First-principles data

Hg2TcCl8 in C2/m, monoclinic | HSE | calculated smallest direct band-gap energy Eg,dir: 2.63 eV